First-principles data

CaBiO2I in Cmcm / DFT (LDA) / calculated direct gap Eg,dir 3.002 eV
CsAlSe2 in C2/c, (001) surface, 11.1 Å film / HSEsol / calculated direct gap Eg,dir 3.442 eV